First-principles data

r2SCAN gives monoclinic SbAlTe₃ [P2₁/m, #11] a lattice constant a of 8.263 Å, a lattice constant b of 4.081 Å, a lattice constant c of 11.01 Å, a density of 4.761 g/cm³, a mean distance to the nearest neighbour of 2.731 Å and a β of the conventional cell of 93.30 °.
HSE06 predicts that C substituting for N in Y4AlSiNO8 [P21/c] (1 in 4) has a lattice constant a of 7.633 Å, a lattice constant b of 10.40 Å, a lattice constant c of 10.83 Å, a mean distance from the doped site to its 2 nearest neighbours of 1.838 Å and a change in volume per atom of 0.545 %.
PBEsol gives a Ba-on-Ce substitution (Ba_{Ce}) (21-fold site) in tetragonal CeNiB₄ [I4/mmm, #139] (site fraction 1/4) a lattice constant a of 7.645 Å, a lattice constant c of 8.585 Å, a mean distance from the doped site to its 21 nearest neighbours of 2.980 Å and a change in volume per atom of 3.377 %.
r2SCAN predicts that a Mn-on-Nb substitution (Mn_{Nb}) in tetragonal NbRh [P4/mmm, #123] (site fraction 1/16) has a lattice constant a of 2.839 Å, a lattice constant c of 3.834 Å, a mean distance from the doped site to its 12 nearest neighbours of 2.697 Å and a change in volume per atom of -1.160 %.
r2SCAN gives triclinic Ga₈B₈P₁₁TeSb₄ [P1, #1] a lattice constant a of 7.447 Å, a lattice constant b of 8.300 Å and a lattice constant c of 9.651 Å.
r2SCAN gives C substituting for N (site 2 of 4) in Ga2Al5N7 [Imm2] (14.3% C) a lattice constant a of 3.088 Å, a lattice constant b of 22.05 Å, a lattice constant c of 4.509 Å, a mean distance from the doped site to its 4 nearest neighbours of 2.007 Å and a change in volume per atom of 2.558 %.
r2SCAN gives hexagonal AgZn₅ [P6̄2m, #189] a lattice constant a of 4.824 Å and a lattice constant c of 4.320 Å.
r2SCAN+rVV10 predicts that a Ru-on-Ta substitution (Ru_{Ta}) in 1T-TaS₂ [P3̄m1, #164] (site fraction 1/9) has a lattice constant a of 3.366 Å, a lattice constant c of 5.963 Å, a mean distance from the doped site to its 6 nearest neighbours of 2.437 Å and a change in volume per atom of 0.077 %.
r2SCAN gives tetragonal HfNi₂Si₂ [I4/mmm, #139] a lattice constant a of 3.722 Å and a lattice constant c of 9.606 Å.
r2SCAN predicts that a Sn-on-As substitution (Sn_{As}) (site 1 of 3) in orthorhombic Ba₂AuCu₃As₄ [C222, #21] (site fraction 1/12) has a lattice constant a of 6.376 Å, a lattice constant b of 6.394 Å, a lattice constant c of 10.30 Å, a mean distance from the doped site to its 4 nearest neighbours of 2.668 Å and a change in volume per atom of 1.355 %.
r2SCAN gives an As-on-Mn substitution (As_{Mn}) (11-fold site) in hexagonal Mn₂Ge [P6₃/mmc, #194] (site fraction 1/24) a lattice constant a of 4.272 Å, a lattice constant c of 5.324 Å, a mean distance from the doped site to its 11 nearest neighbours of 2.689 Å and a change in volume per atom of 1.897 %.
r2SCAN predicts that HfPtZn [Cmcm] has a lattice constant a of 4.332 Å, a lattice constant b of 8.977 Å, a lattice constant c of 5.237 Å, a density of 14.32 g/cm³, a mean distance to the nearest neighbour of 2.691 Å and a shortest distance between two atoms of 2.618 Å.